First-principles data

[LDA] wurtzite ZnO with Zr on 4.17% of the cation sites and compensating vacancies on 4.17% of the cation sites, stress-free, one quasi-random Zn44Zr2O48 cell (remark: not checked against measurements): thickness coupling coefficient kt² = 7.4 %
[r2SCAN] Li-Y co-doped wurtzite ZnO with 8.33% Li and 8.33% Y on the cation sites, σ = 0, single SQS configuration, Zn40Li4Y4O48 (remark: not checked against measurements): thickness coupling coefficient kt² = 12.9 %
[HSE06] selenium-substituted Zn0.67Mg0.33O in the wurtzite structure at an anion-site concentration of 4.17%, σ = 0, single SQS configuration, Zn32Mg16O46Se2 (remark: not checked against measurements): thickness coupling coefficient kt² = 11.2 %
[r2SCAN] Ca-Zr co-doped wurtzite GaN with 16.7% Ca and 16.7% Zr on the cation sites, (0001) film, biaxial strain ε = -2%, one quasi-random cation arrangement in a Ga32Ca8Zr8N48 cell (remark: not checked against measurements): thickness coupling coefficient kt² = 2.2 %
[PBEsol] wurtzite-type ZnO containing Sc at 8.33% of cation sites and charge-balancing cation vacancies at 4.17% of cation sites, σ = 0, single SQS configuration, Zn42Sc4O48 (remark: not checked against measurements; functionals disagree widely): thickness coupling coefficient kt² = 32.9 %
[PBEsol] Be-Hf co-doped wurtzite GaN with 8.33% Be and 8.33% Hf on the cation sites, σ = 0, single SQS configuration, Ga40Be4Hf4N48 (remark: not checked against measurements): thickness coupling coefficient kt² = 2.3 %